Compound, Symmetry, System, Functional, Remark, ΔHf [eV/atom]
Ir4MgZnHf2, "I4/mmm, tetragonal", -, HSE06, doubtful: it includes the strain energy of another functional's geometry, -0.93
Rh2CoAs, "I4/mmm, tetragonal", -, SevenNet-l3i5 (machine-learned potential), -, -0.14
Bi3InSe6, "R-3m, rhombohedral", "R-3m-ordered, unlike-pair fraction 17%", rev-vdW-DF2, -, -0.41
V6TeSe, P3, -, PBEsol, -, -0.27